Calculated properties

We ran LAK with a full core hole on r2SCAN geometries on an O atom (of a hydroxyl; neighbours In at 2.18 Å (which has 5 O), In at 2.23 Å (6 O), In at 2.52 Å (6 O); H at 0.970 Å; 0.97 Å from the defect) at interstitial H (charge +1; as a hydroxyl; nearest metals In at 2.6 Å, In at 2.6 Å, In at 2.8 Å, Ga at 3.3 Å and In at 3.3 Å) in am-InGaZnO₄ (1 eV broadening, energy scale calibrated to ZnO's measured peak) (remark: not checked against measurements; a learned potential made the glass) and found that its O K-edge XANES peak height (absolute cross section, peak 1 of 3) is 1.74 Mb, its cross section at the 2nd of 3 maxima in the O K-edge NEXAFS is 0.76 Mb and its O K-edge NEXAFS cross section at the 3rd of 3 maxima is 0.44 Mb.
We ran r2SCAN with half a core hole on an O atom (neighbours Ga at 1.93 Å (which has 4 O), In at 2.08 Å (5 O), In at 2.22 Å (6 O), In at 2.32 Å (6 O); 2.05 Å from the defect) at an O vacancy (charge +2; the missing O was bonded to 4 In; nearest metals In at 2.1 Å, In at 2.2 Å, In at 2.5 Å, In at 2.7 Å and Ga at 3.7 Å) in amorphous indium gallium oxide with an atomic In:Ga ratio of 1:1 (1 eV broadening, energy scale calibrated to ZnO's measured peak) (remark: not checked against measurements; a learned potential made the glass) and found that its O K-edge XANES peak height (absolute cross section, peak 1 of 3) is 1.42 Mb, its cross section at the 2nd of 3 maxima in the O K-edge NEXAFS is 1.00 Mb and its O K-edge NEXAFS cross section at the 3rd of 3 maxima is 0.47 Mb.
We ran LAK with a full core hole on r2SCAN geometries on an O atom (neighbours Ga at 1.86 Å (which has 5 O), Ga at 1.89 Å (4 O), Ga at 1.91 Å (5 O); 2.31 Å from the defect) at an O vacancy (charge +2; the missing O was bonded to 4 Ga; nearest metals Ga at 1.9 Å, Ga at 2.1 Å, Ga at 2.4 Å, Ga at 2.6 Å and Ga at 3.1 Å) in am-Ga₂O₃ (1 eV broadening, energy scale calibrated to ZnO's measured peak) (remark: not checked against measurements; a learned potential made the glass) and found that its absorption cross-section at the only O K-edge peak is 1.37 Mb.
When an O atom (neighbours In at 2.08 Å (which has 5 O), In at 2.11 Å (5 O), In at 2.19 Å (6 O)) in amorphous In2O3 (defect-free, quenched sample 2, 1 eV broadening, energy scale calibrated to ZnO's measured peak) is calculated with r2SCAN with half a core hole (remark: not checked against measurements; a learned potential made the glass), the O K-edge XANES peak height (absolute cross section, peak 1 of 4) is 1.03 Mb, the cross section at the 2nd of 4 maxima in the O K-edge NEXAFS is 0.81 Mb, the O K-edge NEXAFS cross section at the 3rd of 4 maxima is 0.72 Mb and the σ_peak (O K-edge, peak 4 of 4) is 0.47 Mb.